Computed values

Within transition-state theory on r2SCAN+rVV10, tetrakis(dimethylamido)molybdenum adsorbed on model native oxide of Mo: a-MoO$_{3}$, 4.1 OH nm⁻² (1.46 nm² periodic slab model) (remark: not checked against measurements; one patch of a glass that a learned potential made) is found to have an Arrhenius activation energy of molecular desorption at 250 °C of 3.36 eV, a base-10 logarithm of the Arrhenius A factor for non-dissociative desorption in s⁻¹ at 250 °C of 19.7, a log10[k$_{des}$,mol (s⁻¹)] at 150 °C of -20.3, a log10[k$_{des}$,mol (s⁻¹)] at 250 °C of -12.7, a log10[k$_{des}$,mol (s⁻¹)] at 350 °C of -7.5 and a log10[k$_{des}$,mol (s⁻¹)] at 450 °C of -3.7.
The reaction CH3* + H* → CH4(g) (recombinative desorption) at two bonded surface atoms (Ga-CH3 and N-H) on −3.0% in-plane-strained GaN(10$\bar{1}$0) with no spectator adsorbates (1.24 nm² simulation cell) was studied in transition-state theory on r2SCAN+rVV10 (remark: this method missed its lab check on barriers), where its lg(k/s⁻¹) at 700 °C equals 1.0, its lg(k/s⁻¹) at 900 °C equals 3.1 and its lg(k/s⁻¹) at 1100 °C equals 4.6.
the gas-phase ion-pair formation e⁻ + ScCl3(PH3) → ScCl2(PH3)⁺ + Cl⁻ + e⁻ was studied in r2SCAN-D4//ωB97X-D3(BJ) (remark: not checked against measurements), where its thermochemical threshold E$_{th}$(0 K) equals 7.93 eV.
Within r2SCAN+rVV10 on rev-vdW-DF2 geometries, an ordered monolayer of the alcohol C8H18O (R-OH → RO* + ½ H2, R = octyl) on bare Ru(0001) (remark: this kind of calculation missed its lab check) is found to have a grafting density σ with minimum energy per molecule (σ = 3.97, 4.54 or 5.29) of 4.54 molecules/nm².
gaseous SiCl(NHMe) (name: chloro(methylamido)silicon) was studied in ωB97M-V//ωB97X-D3(BJ), where its Si 3p weight in the excess-electron MO of the relaxed anion equals 89 %, its Cl 3p weight in the excess-electron MO of the relaxed anion equals 6 % and its rms radius of the added electron's orbital at the anion equilibrium geometry equals 2.0 Å.
A surface Ga atom (bonded to 4 O, and to N of the adsorbate; 2.0 Å below the adsorbate-free surface's top heavy atom) beside intact adsorbed Zr(NMe2)4 on bare a-InGaZnO$_{4}$ (adsorbed at an areal density of 0.86/nm²) was studied in r2SCAN+rVV10 (remark: one small patch, and a learned potential made the glass; partly dissociated, with a bond stretched by over 18%), where its smallest bond length d(Ga–O) equals 1.84 Å, its maximum bond distance r$_{max}$(Ga–O) equals 2.03 Å and its r(Ga_surf–N_ads) equals 2.04 Å.
Within r²SCAN, P on S's site next to interstitial H in 2H-MoS2 in P63/mmc (2H polytype, at the measured lattice, charge 0, C3v symmetry, atom: the defect's H, with 1 P as neighbours) is found to have a single-atom spring constant k$_{max}$ along the stiffest direction with all other atoms clamped of 22.2 eV/Å², an on-site force constant along the intermediate principal axis (all other atoms fixed) of 1.21 eV/Å², a self-force constant along the softest principal axis with the rest of the lattice frozen of 1.20 eV/Å² and a harmonic zero-point energy difference (H minus D) of 64 meV.
Within HSE06 on r2SCAN geometries, an In atom (neighbours O at 2.04, 2.09, 2.13, 2.16 and 2.21 Å; nearest metal Ga at 2.99 Å; 4.52 Å from the defect) at an O vacancy (charge +1; the missing O was bonded to 4 Zn; nearest metals Zn at 1.8 Å, Zn at 2.1 Å, Zn at 2.7 Å, Zn at 2.8 Å and Ga at 3.5 Å) in amorphous indium gallium zinc oxide with an atomic ratio of In:Ga:Zn = 1:3:6 (remark: not checked against measurements; a learned potential made the glass; this method's Ga and In couplings were 30 to 70% too small in two measured radicals; the isotropic part lacks core polarization; this form is never the stable one in HSE06) is found to have an isotropic part of the ¹¹⁵In hyperfine tensor of 102 MHz, an A$_{min}$(¹¹⁵In) (hyperfine principal value of smallest magnitude) of 99.0 MHz, a principal ¹¹⁵In hyperfine coupling constant of intermediate magnitude of 99.0 MHz and a principal hyperfine parameter A$_{ii}$ of ¹¹⁵In (largest in magnitude) of 109 MHz.
Within r2SCAN + a Boltzmann size-effect model, epsilon-Cu3Sn in Pmmn ((111) top surface, current in that plane and perpendicular to [10-1], single crystal with fully diffuse surfaces, with the a axis shorter than b) (remark: not checked against measurements; its bulk resistivity comes from a calculation that missed its lab check) is found to have a square-wire resistivity at 295 K and 5 nm linewidth of 26.1 μΩ-cm, a square-wire resistivity at 295 K and 10 nm linewidth of 16.0 μΩ-cm and a square-wire resistivity at 295 K and 20 nm linewidth of 10.9 μΩ-cm.
Within r2SCAN+rVV10, the rock-salt phase of Al$_{0.67}$Sc$_{0.33}$N containing 18.8 at.% Be (cation basis) with a compensating N-site vacancy fraction of 6.25% (fully relaxed, single Al$_{23}$Sc$_{16}$Be$_{9}$N$_{45}$ SQS) (remark: not checked against measurements) is found to have an a of 4.225 Å.
Within r2SCAN ΔSCF on r2SCAN+rVV10 geometries, a surface Si atom (bonded to 4 Ni and Si, and to O of the adsorbate; level with the adsorbate-free surface's top heavy atom) beside intact adsorbed H2O2 on clean NiSi(010) surface (indexed in Pnma with b as the shortest axis) (adsorbed at an areal density of 0.89/nm²) (remark: its lab check passed, but had no case like this; the thin slab distorts; the surface is metastable, as it has a lower form; at best metastable, as a reacted form is lower) is found to have a binding energy of the Si 2p3/2 photoemission line (zero at the Fermi level, calibrated using one measured line) of 99.99 eV, a silicon 2p3/2 core-electron binding energy shift (ΔCEBE) from the same level in the substrate of 0.42 eV, an initial-state term of ΔE$_{B}$(Si 2p3/2) relative to the substrate line of 0.33 eV and a core-hole screening contribution to the Si 2p3/2 BE shift relative to the substrate signal of 0.09 eV.
The reaction HF(g) → HF(surface, split or whole) on HF-covered hydroxylated α-Al$_{2}$O$_{3}$(0001) (bridging OH 15.3 nm⁻², HF 2.9 nm⁻²) (in-plane supercell area: 1.37 nm2) was studied in r2SCAN+rVV10 (remark: not checked against measurements; a rebuilt layer, which a real surface needn't reach), where its average reaction energy from zero to this coverage equals -1.36 eV and its interval-averaged reaction energy (coverage from 1.5/nm² to the current coverage) equals -1.36 eV.
Hf$_{0.5}$Zr$_{0.5}$O$_{2}$:Ti (6.25 cat%) in the monoclinic P21/c phase (-1% biaxial strain relative to the polar phase's (111) plane, lowest-energy orientation for this phase, one Hf$_{15}$Zr$_{15}$Ti$_{2}$O$_{64}$ SQS cell) was studied in r2SCAN+rVV10 (remark: the monoclinic phase is strongly distorted), where its crystallographic density equals 7.746 g/cc and its effective polar phonon wavenumber equals 306 1/cm.
Within HSE06 on r2SCAN+rVV10 geometries, a free-standing (100) film of 8 cation layers cut from tetragonal (P42/nmc) HfO2 (indexed on a 3.6 × 3.6 × 5.2 Å cell, with 1 HF taken up on each face per 37 Å² cell) (remark: not checked against measurements; it may have no barrier to the lower form; sensitive to the arrangement of H; only metastable) is found to have an absolute electrostatic potential energy difference between the vacuum regions on either side of the slab of 0.01 eV.
the gas-phase dipolar dissociation e⁻ + RhCl(CO)$_{3}$ → RhCl(CO)$_{2}$⁻ + CO⁺ + e⁻ was studied in B2GP-PLYP-D3(BJ)//ωB97X-D3(BJ) (remark: not checked against measurements), where its thermochemical threshold E$_{th}$(0 K) equals 12.97 eV.
a 3-layer stack of WSe2 in AbA BcB CaC stacking (sites lettered from the bottom, anions in capitals, in an applied vertical field D/ε0, positive upward, atoms held fixed) was studied in r2SCAN+rVV10 (remark: not checked against measurements), where its calculated electronic band gap with a field of -2 V/nm applied equals 1.272 eV, its calculated electronic band gap with a field of -1 V/nm applied equals 1.369 eV, its calculated electronic band gap with a field of -0.4 V/nm applied equals 1.378 eV, its calculated electronic band gap with a field of 0 V/nm applied equals 1.370 eV, its calculated electronic band gap with a field of 0.4 V/nm applied equals 1.351 eV and its calculated electronic band gap with a field of 1 V/nm applied equals 1.291 eV.